## amorphous In-Ga-Zn oxide (In:Ga:Zn = 1:2:1), Zn atom (with a share of the trapped electrons; neighbours O at 1.94, 1.97 and 2.04 Å; nearest metal In at 2.66 Å; 1.74 Å from the defect) at an O vacancy (charge 0; the missing O was bonded to 2 In, 1 Ga and 1 Zn; nearest metals Zn at 1.7 Å, In at 2.1 Å, In at 2.1 Å, Ga at 2.5 Å and In at 3.3 Å)
r2SCAN ΔSCF results
remark: not checked against measurements; a learned potential made the glass
XPS chemical shift ΔE_b of the Zn 2p level relative to its mean in the defect-free film: -0.46 eV

## β-Si3N4(0001) with NH2 and NH coverages of 6.0 and 6.0 nm⁻², gain peak (mostly the bend of NH bonded to two Si; the lower in wavenumber of 2 such) in the infrared difference spectrum (after less before, reacting groups only, field normal to the surface, 20 cm-1 line width) of the step N-H* + SiCl4 → N-SiCl3* + HCl, cell covering 1.5 square nanometres
r2SCAN+rVV10 results
remark: such values missed their lab check in r2SCAN+rVV10; the product may have lower forms
harmonic frequency ω: 1176 cm⁻¹

## non-crystalline In-Zn oxide of metal composition In:Zn = 1:2, O atom (bonded to 2 In and 2 Zn; 3.00 Å from the defect) at an O vacancy holding one H (charge +1; as H on metal; the missing O was bonded to 5 Zn; nearest metals Zn at 1.9 Å, Zn at 2.0 Å, Zn at 2.1 Å, Zn at 2.4 Å and Zn at 2.5 Å)
LAK on r2SCAN geometries results
remark: such values missed their lab check; a learned potential made the glass
C_Q(¹⁷O): -2.91 MHz

## solid Fe3(CO)9S2, molecular crystal, space group P-1, 2 formula units per primitive cell
rev-vdW-DF2 results
ρ: 2.251 g/cm^3
lowest zone-center optical phonon frequency: 28 cm⁻¹

## monoclinic HfO2 in P21/c, Si on Hf's site next to W on Hf's site, net spin 1 μB at charge +1 and 2 μB at charge 0, in a metastable form at charge 0
HSE06 results
remark: the host also self-traps holes; such energies were too low in their lab check
vertical luminescence energy for valence-band hole capture, initial defect charge 0: 3.03 eV
vertical valence-band-to-defect transition energy, initial charge +1: 4.98 eV

## amorphous In-Ga-Zn oxide (In:Ga:Zn = 3:2:1), O atom (of a hydroxyl; neighbours Zn at 2.14 Å (which has 5 O), In at 2.18 Å (5 O), In at 2.36 Å (6 O), In at 2.50 Å (6 O); H at 0.978 Å; 0.98 Å from the defect) at interstitial H (charge +1; as a hydroxyl; nearest metals In at 2.3 Å, In at 2.5 Å, In at 2.6 Å, Zn at 2.7 Å and In at 2.8 Å)
r2SCAN results
remark: such values missed their lab check; a learned potential made the glass
C_Q(¹⁷O): -5.29 MHz
η (EFG): 0.21

## θ-TaN, diffusion of the Cr_{Ta}-V_{Ta} complex, path: the lowest for long-range travel within one plane
r2SCAN results
remark: a doubtful electronic state; not checked against measurements
activation barrier for hopping: 3.20 eV
migration volume (positive if pressure raises the barrier): 3.5 Å³
strain derivative of the migration barrier for biaxial strain in the (001) plane (tensile positive): -170 meV/%
lower limit over orientations of the slope of hopping barrier versus tensile strain, uniaxial loading along [100]: -116 meV/%
max. dE_m/dε over orientations (uniaxial stress ∥ [100], tensile ε > 0): 50 meV/%

## outward diffusive transport of F at the mixed Al–Ir termination of IrAl(110), adsorbate density 5.9 F nm⁻² (3/cell), subsurface-to-surface path of the weakest-bound atom between its lowest-energy sites, initial depth up to 2.15 Å, remaining adsorbates on the surface
BEEF-vdW on rescaled rev-vdW-DF2 geometries results
remark: not checked against measurements; a whole plane shifted sideways, so it may depend on the slab's size; the saddle leads to a state with another adatom moved
overall classical barrier height (ZPE excluded): 0.03 eV

## N2O adsorbed on Ir(111) precovered with 1.9 (Cp) per nm², 1.61 nm² cell
RPBE//rev-vdW-DF2 results
remark: the same calculation in rev-vdW-DF2 missed its lab check on clean surfaces; the layer rearranges into a lower form than its reference
E_ads (negative if bound): 0.11 eV

## wurtzite GaN in P6_3mc, interstitial silver atom, charge +2, spin 1/2, about Cs symmetry, nucleus: Ga with 4 N at 1.88 to 2.03 Å and 1 Ag at 2.53 Å, 4.24 Å from the atom with the most spin, mean of 2 alike
r2SCAN on HSE06 geometries results
remark: the isotropic part lacks core polarization; in a test radical the isotropic part was over 25% off the all-electron value
Fermi contact term for ⁶⁹Ga: -10.9 MHz
anisotropic part (A∥ − a_iso)/2 of the ⁶⁹Ga hyperfine interaction: 0.68 MHz

## theta-Al2O3 in C2/m, interstitial hydrogen atom paired with hafnium replacing aluminum, -1 charge state, spin-1/2, at the Al site with 6 O neighbors at an average distance of 1.93 Å, near-Cs symmetry
DD-PBE0 on HSE06 geometries results
sum of Al atomic spin populations: 0.24 electrons
sum of H atomic spin populations: 0.11 electrons
sum of Hf atomic spin populations: 0.36 electrons
sum of O atomic spin populations: 0.29 electrons

## a single Ni adatom on Mo(110) under 1.5% of biaxial compression
RPBE results
remark: the same calculation in r2SCAN+rVV10 missed its lab check on metal adatoms
adatom binding energy relative to the free atom (negative = bound): -4.102 eV